First-principles data

| compound | symmetry | method | remark | result |
|---|---|---|---|---|
| Mg2Si2Bi3Sb | C2 | DFT-PBEsol | without LO-TO splitting | highest optical phonon frequency at Γ 312 1/cm |
| WRuCu2 | Amm2 | DFT-r2SCAN | - | λ 0.530; electron mean free path (EMFP) at 300 K 3.170 nm |